Computed values

ZrP₂S₆ in P4₂/m by r2SCAN meta-GGA => maximum polar LO phonon wavenumber 629 cm-1
GaLa₃O₆ in Cmc2₁ by HSE06 hybrid DFT => ion-clamped dielectric constant 3.78, optical refractive index 1.94, optical anisotropy Δn 0.022, normal-incidence reflectance below the band gap 0.103, high-frequency polarizability α_∞ 18.1 Å³ per formula unit